Computed values

formula	space group	method	remark	Pugh's ductility index (B/G)	longitudinal acoustic velocity [km s⁻¹]	shear-wave speed c_s [km s⁻¹]	mean sound velocity v_m [km s⁻¹]	Debye temperature T_D [K]	minimum lattice contribution to the thermal conductivity [W/mK]
Y4Ru2In5	P2/m	r²SCAN	metallic, and in good metals electrons carry most of the heat	2.85	3.60	1.76	1.98	204	0.47
Ta₃WMo	C2/m	r²SCAN	metallic, and in good metals electrons carry most of the heat	3.00	4.60	2.21	2.49	288	0.76
ZnAl₂Te₂Se₂	C2	r²SCAN+rVV10	-	1.70	4.00	2.30	2.55	253	0.53
RbPt₂S₃	R3̄m	r²SCAN	-	2.12	3.02	1.62	1.81	186	0.41